| Crystal | System | Functional | Remark | Result |
|---|---|---|---|---|
| Si(OEt)4 adsorbed on bare Si(100), with buckled dimers (p(2×2)) | coverage 0.85 per nm², intact | ωB97M-V//r²SCAN+rVV10 | the same calculation in r2SCAN+rVV10 missed its lab check; at best metastable, as a reacted form is lower in r2SCAN+rVV10 | adsorption energy (negative if bound) -1.92 eV |
| AlMe3 adsorbed on amorphous HfO2 with 6.7 OH per nm² | undissociated, 0.84 molecules/nm² | r²SCAN+rVV10 | not checked against measurements; one small patch, and a learned potential made the glass; counts from the monomer, though the vapour can be largely dimers; a bond of the surface opens | adsorption energy (negative if bound) -1.72 eV |
| NH3 adsorbed on α-quartz SiO2(10-10) with 7.6 vicinal silanols per nm² | undissociated, 0.76 molecules/nm² | RPA@PBEsol//r²SCAN+rVV10 | the same calculation in CCSD(T)-corrected RPA+rSE missed its lab check | adsorption energy (negative if bound) -0.58 eV |
| SiF4 adsorbed on the clean α-Al2O3(0001) surface | undissociated, 0.73 molecules/nm² | r²SCAN+rVV10 | not checked against measurements; partly dissociated, with a bond stretched by over 18%; a bond of the surface opens | adsorption energy (negative if bound) -2.30 eV |
| Ti(OiPr)4 adsorbed on fluorinated β-Ga2O3(010), with 2.9 terminal F and 8.7 bridging F per nm² | undissociated, 0.49 molecules/nm² | rev-vdW-DF2//r²SCAN+rVV10 | not checked against measurements; the surface is metastable, as it has a lower form | adsorption energy (negative if bound) -2.78 eV |
| HfCp(NMe2)3 adsorbed on bare anatase TiO2(101) | coverage 0.52 per nm², intact | rev-vdW-DF2//r²SCAN+rVV10 | not checked against measurements; the gap nearly closes, so it's sensitive to the cell and method | adsorption energy (negative if bound) -1.15 eV |
| CF3COOH on clean Ru(0001) | undissociated, 0.99 molecules/nm² | vdW-DF2 | the same calculation in r2SCAN+rVV10 missed its lab check | adsorption energy (negative if bound) -0.60 eV |
| atomic S adsorbed on bare C54-TiSi2(001) | coverage 0.64 per nm² | r²SCAN+rVV10 | not checked against measurements; the thin slab distorts; the surface is metastable, as it has a lower form | adsorption energy (negative if bound) -5.52 eV |
| SiH4 on the bare (10-10) surface of wurtzite ZnO | undissociated, 0.75 molecules/nm² | ωB97M-V//r²SCAN+rVV10 | not checked against measurements; at best metastable, as a reacted form is lower in r2SCAN+rVV10 | adsorption energy (negative if bound) -0.50 eV |
| SiH3N(CH3)2* on Mo(110) | - | r²SCAN+rVV10//rev-vdW-DF2 | the same calculation in rev-vdW-DF2 missed its lab check; some starts fell apart, so it may be short-lived | adsorption energy (negative if bound) -3.34 eV; formation energy (against CH4(g), NH3(g), SiH4(g) and H2(g)) -1.49 eV |